Calculated properties

VSnS4 in P-3m1, no. 164 by DFT (r2SCAN) => max. atomic spin moment ms 1.281 μ_B
PdFeTe2Se2 in P2/m, no. 10 by DFT (PBEsol) => N(E) within ~0.2 eV of EF 0.698 states/eV per atom, spin polarisation near the Fermi level -47.15 %, max. atomic spin moment ms 0.912 μ_B
CaSn2CdO4 in Pm by DFT (PBE) => atomic volume 20 Å³/atom
rock-salt KBr in Fm-3m, at 1 GPa by PBEsol+D3(BJ) => hole effective mass (harmonic mean over directions) 1.180 m_e